near-interface Si vacancy with added H at Si4O5N2 on Si(001), 1.0 Å deep in Si, measured from interface 1 by HISS (remark: one site in one model; the passivant doesn't stay bonded at the defect; the defect moves or rebonds away from this site; the same calculation in HSE06 missed its lab check) → transition level above valence band of Si (+1/0) 0.88 eV